Calculated properties

Compound & Symmetry & System & Method & Remark & Result \\
\hline
N$_{2}$O on Ru(0001) + 1.9 chd/nm² precoverage & - & 1.59 nm² cell, chd: 1,3-cyclohexadiene & RPBE//rev-vdW-DF2 & the same calculation in rev-vdW-DF2 missed its lab check on clean surfaces & E$_{ads}$ (negative if bound) -0.38 eV \\
hydroxylated α-Al$_{2}$O$_{3}$(0001) with 15.3 bridging OH per nm² & - & reaction O-H* + O-Al(OMe)2* → (O)2Al(OMe)* + MeOH (later ligand exchange; following O-H* + Al(OMe)3 → O-Al(OMe)2* + MeOH; the grafted Al is bonded to one O and two OH of the surface), 1.37 nm² surface cell & transition-state theory on HSE06-D3(BJ)//r2SCAN+rVV10 & r2SCAN+rVV10 missed its lab check on barriers; the products lie above the transition state & log10 of the barrier-crossing rate constant (k in s⁻¹) at 100 °C 9.1; log10 of the barrier-crossing rate constant (k in s⁻¹) at 200 °C 10.0; log10 of the barrier-crossing rate constant (k in s⁻¹) at 300 °C 10.5; log10 of the barrier-crossing rate constant (k in s⁻¹) at 400 °C 10.9 \\
short-circuited Ru(0001)/Hf$_{0.5}$Zr$_{0.5}$O$_{2}$(111)/Ru(0001) capacitor with a polar Pca2_1 film & - & 6 cation planes thick, ordered alloy, hcp Ru strained to fit the film, abrupt single-domain model, polarization counted from cubic fluorite, with Al in place of the metal of the electrode's first plane at its top interface, polarized toward the top interface, at the interface that the polarization points toward & r2SCAN+rVV10 & not checked against measurements & height of the first electrode layer above the film's outermost cations 2.80 Å; buckling of the first electrode layer 0.32 Å; net Bader charge on the half of the electrode adjacent to the interface 1.98 e/nm²; ⟨q$_{Bader}$⟩ of the film's outermost O atoms -1.47 e; maximum protrusion of film oxygen beyond the film's outermost cations 0.97 Å \\
wurtzite AlN & P6$_{3}$mc & cobalt substitutional on aluminum (Co$_\text{Al}$), charge -1, spin 3/2, about C3v symmetry, nucleus: Co with 4 N at 2.02 to 2.03 Å, part of the defect and with the most spin & DD-PBE0 on HSE06 geometries & - & Voronoi atomic spin population ρ 2.643 electrons \\
Cu(acac)2/SiH(CH$_{3}$)$_{3}$ thermal ALD process for Cu on Cu(111) & - & doses: 10 Pa for 2 s then 100 Pa for 10 s, with 5 s purges, acac: acetylacetonate & a mean-field microkinetic model on optB88-vdW//rev-vdW-DF2 (worse than guessing on published processes) & this model missed its lab check; the precursor already loosens a ligand as it lands; the model has no sink for the precursor's carbon, so any that stays limits growth & minimum temperature of the ALD window, scanned from 50 to 400 °C 50 °C \\
gas-phase silylation Ir(cod)Cp + SiH4 → Ir(SiH3)(cod) + CpH & - & cod: 1,5-cyclooctadiene & transition-state theory with Eckart tunneling on ωB97M-V//ωB97X-D3(BJ) & not checked against measurements; in ωB97M-V at 300 °C it's limited by the products' separation, so only an upper bound; a lower saddle may exist & log10 rate constant (cm3 molecule-1 s-1, 100 °C, high-P limit) -35.8; log10 rate constant (cm3 molecule-1 s-1, 200 °C, high-P limit) -29.6; log10 rate constant (cm3 molecule-1 s-1, 300 °C, high-P limit) -25.7; log10 rate constant (cm3 molecule-1 s-1, 400 °C, high-P limit) -23.5 \\
4H-CSi & P6$_{3}$mc & nitrogen–nitrogen defect pair (N$_\text{i}$–N$_\text{i}$), most favourable atomic arrangement for each defect charge & hybrid DFT (HSE06) & not checked against measurements & defect relaxation volume for q = 0 18.3 Å3; dE_f/dε for biaxial strain in the (001) plane, tension positive, q = 0 -502 meV/%; strain derivative of the defect formation energy for uniaxial stress along [100] (tensile strain positive), charge state 0, minimum over defect orientations -387 meV/%; highest slope of formation energy vs. tensile strain among defect orientations, uniaxial stress along [100], charge 0 -87 meV/% \\
polar o-Hf$_{0.5}$Zr$_{0.5}$O$_{2}$ co-doped on the cation sublattice with Mg (6.25%) and Nb (12.5%) & - & cell and ions relaxed to zero stress, single Hf$_{13}$Zr$_{13}$Nb$_{4}$Mg$_{2}$O$_{64}$ SQS cell, single-domain state, 1 along the long axis, 3 along P measured from the fluorite phase & DFT (PBEsol) & not checked against measurements & second-order elastic constant C44 79 GPa; second-order elastic constant C55 79 GPa; second-order elastic constant C66 116 GPa \\
Si dangling bond back-bonded to three Si atoms near the SiO$_{2}$/Si(001) interface (model 3) & - & 0.8 Å into the Si from interface 2, total charge 0, reaction: Si• + NH3 → Si-NH2 + H & RPBE & one path at one site in one model; the bonds that change differ from those named; the released atom ends up bonded, not free; not checked against measurements & E$_{TS}$ relative to neutral DB + NH$_{3}$(g) 1.81 eV \\
amorphous sp²-bonded BN & - & reaction B-N + HCl → B-Cl + H-N of one molecule with one B-N bond, at one 1.47 Å bond picked as typical, with the attacked B bonded to 3 N, and the leaving N to 3 B at angles of 110° and 122° to the bond, in the product & r2SCAN+rVV10 & the glass is a bond-switching model; the molecule splits at another bond first & B···N separation of the attacked centre and the leaving atom 2.89 Å; r(B_attacked–Cl_molecule) 1.77 Å; internuclear distance r from the transferred H to the Cl of the attacking molecule 4.17 Å; N···H distance (leaving atom to transferred atom) 1.01 Å \\
fluorinated (-111)-oriented slab of monoclinic HfO$_{2}$ with 18.3 × 10¹⁴ fluorine atoms per cm² & - & top Hf atom (originally bonded to 6 F; already out on the surface, 6.3 Å from its lattice site) carrying 1 DME (DME = 1,2-dimethoxyethane), rebuilt surface structure, A$_{cell}$ = 1.31 nm² & r2SCAN+rVV10 & includes a rearrangement of the surface; the surface has many rebuilt forms, and lower ones may exist; the surface is metastable, as it has a lower form & Bader atomic charge of Hf 2.86 e; total Bader charge of the ligands 0.21 e; outward relaxation of the Hf atom -0.08 Å; shortest Hf-surface bond distance, d$_{min}$ 2.12 Å; number of unbroken bonds between the Hf atom and the surface 3 \\
amorphous In-Ga-Zn oxide (In:Ga:Zn = 3:2:1) & - & O atom (neighbours Ga at 1.81 Å (which has 4 O), Ga at 1.86 Å (5 O), In at 2.35 Å (6 O); 2.6 Å from the defect) at interstitial H (charge -1; as H on metal; nearest metals In at 1.8 Å, In at 1.9 Å, In at 2.7 Å, In at 3.0 Å and Zn at 3.2 Å) & DFT (r2SCAN) & such values missed their lab check; a learned potential made the glass; usually not the lowest form at this charge & nuclear quadrupole coupling constant C_Q of ¹⁷O -4.48 MHz; EFG asymmetry parameter η 0.59 \\
gas-phase MoOF$_{4}$···Zn(C$_{2}$H$_{5}$)$_{2}$ adduct formed prior to ligand exchange to MoO(C$_{2}$H$_{5}$)F$_{3}$ and Zn(C$_{2}$H$_{5}$)F & - & multiplicity = 1 & PW6B95-D3(BJ)//ωB97X-D3(BJ) & not checked against measurements & H − H(separated reactants) at 298 K -28.6 kJ mol⁻¹ \\
Si & Fd-3m & Tl on Si's site at the Lomer edge dislocation, Burgers vector 1/2⟨110⟩, line along ⟨110⟩, glide plane (001), core structure: 5/7 ring, one defect per 15.4 Å of line & HSE06 on r2SCAN geometries & not checked against measurements; the crystal between the cell's cores is strongly sheared & ground-state charge of the core-segregated defect with E$_{F}$ at the middle of the band gap -1 e; most stable charge state in the bulk with the Fermi level at mid-gap -1 e; ε(0/-1) − E$_{VBM}$ in the bulk 0.20 eV \\
reaction Ni(CH2CHCH2)(Cp)* + H* → Ni(Cp)* + CH3CHCH2* on Al-terminated NiAl(100) & - & - & harmonic transition-state theory on RPBE//rev-vdW-DF2 & no saddle was found on the path & log10 of the site-normalized forward rate constant in s⁻¹ at unit coverages, 200 °C 3.6; log10 of the site-normalized forward rate constant in s⁻¹ at unit coverages, 300 °C 5.3; log10 of the site-normalized forward rate constant in s⁻¹ at unit coverages, 400 °C 6.5; log10 of the reverse rate coefficient in s⁻¹ per surface site at 300 °C, for unit coverages of the reacting species -7.4 \\
reaction (Cp)* → cyclo[CCHCHCHCH]* + H* on Mo/Si-terminated tetragonal MoSi2(110) & - & - & harmonic transition-state theory on rev-vdW-DF2 & this method missed its lab check on barriers & log10 k$_{fwd}$ (s⁻¹) at 200 °C 6.3; log10 k$_{fwd}$ (s⁻¹) at 300 °C 7.7; log10 k$_{fwd}$ (s⁻¹) at 400 °C 8.7; log10 of the reverse rate coefficient in s⁻¹ per surface site at 300 °C, for unit coverages of the reacting species 6.0 \\